Crystal	Symmetry	System	Theory	Remark	Substitution energy [eV]
AsIn	-	Hf-on-In substitution, sublattice concentration 1/27	PBEsol	doubtful	0.2
ordered Sc₃AsTe₁.₅Se₀.₅	P-1, #2	Cl-on-Te substitution (site 1 of 2), sublattice concentration 1/9	r²SCAN	-	-0.1
ordered Sn₀.₂Si₀.₈C	P3m1, #156	Sb-on-Si substitution (site 1 of 4), sublattice concentration 1/16	r²SCAN	doubtful	4.3
SrSi6	Cmcm	Ni substituting for Si (site 2 of 3), 1 in 36	r2SCAN+rVV10	-	-1.4
GeHfS	P4/nmm, #129	Ga-on-Ge substitution, sublattice concentration 1/8	r2SCAN+SOC	-	-0.3
AlCTi₂ MAX phase	-	N-on-C substitution, sublattice concentration 1/8	MS0	doubtful: it includes the strain energy of another functional's geometry	-2.1
CV2	P-3m1	O substituting for C, 1 in 9	LDA	doubtful: it includes the strain energy of another functional's geometry	-3.4
chalcopyrite AgInTe₂	-	Cd-on-Ag substitution, sublattice concentration 1/8	HSE06	doubtful: it includes the strain energy of another functional's geometry	0.5
Sr2Rh4Sn3Sb	C222	Al substituting for Sn (5-fold site), 1 in 9	PET-OMat-S (machine-learned potential)	-	-0.1
CoNi₃Pt₄Si₈	Pm, #6	Fe-on-Pt substitution (site 1 of 4), sublattice concentration 1/8	HSE06	doubtful: it includes the strain energy of another functional's geometry	2.0
As₂BaO₈Zr	C2/m, #12	Ge-on-As substitution, sublattice concentration 1/8	BEEF-vdW	doubtful: it includes the strain energy of another functional's geometry	0.8
Ba₃N₂NiO	P4/mmm, #123	P-on-O substitution, sublattice concentration 1/4	PBEsol	-	4.3
GaLa₅Ru₂	Fmmm, #69	Y-on-La substitution (site 1 of 3), sublattice concentration 1/20	r²SCAN	-	-0.1
AsPtY	P6₃/mmc, #194	Hf-on-Y substitution (site 1 of 2), sublattice concentration 1/12	r²SCAN	doubtful	2.0
ilmenite-type NiO₃Ti	-	Cd-on-Ni substitution, sublattice concentration 1/8	PBEsol	not the ground state	-0.5
Rh	Fm-3m	Ru substituting for Rh, 1 in 27	PBEsol	-	-0.1
Cr₂MnO₈Sr	P-3, #147	Mo-on-Cr substitution, sublattice concentration 1/6	HSE06	not the ground state; doubtful: it includes the strain energy of another functional's geometry	-2.0
Y4SeS2	R-3m	P substituting for S, 1 in 8	HSE06	-	0.5
rhombohedral BiFeO₃	R3c, #161	Ta-on-Bi substitution, sublattice concentration 1/8	PBEsol	doubtful	-3.1
BaSi2-type BaGe₂	-	La-on-Ba substitution (9-fold site), sublattice concentration 1/16	rMS-RPBEl	doubtful: it includes the strain energy of another functional's geometry	0.4
Pb₅S₅SeSn	P3m1, #156	Ge-on-Sn substitution, sublattice concentration 1/4	PBEsol	-	0.5
LaNi₄Sc	F-43m, #216	Ta-on-Sc substitution, sublattice concentration 1/4	PBEsol	-	2.0
GaAl2PSb2	Cm	Si substituting for P, 1 in 6	HSE06	doubtful: it includes the strain energy of another functional's geometry	2.1
Ba₃Sn₅	Cmcm, #63	Ca-on-Ba substitution (10-fold site), sublattice concentration 1/12	HSE06	doubtful: it includes the strain energy of another functional's geometry	0.8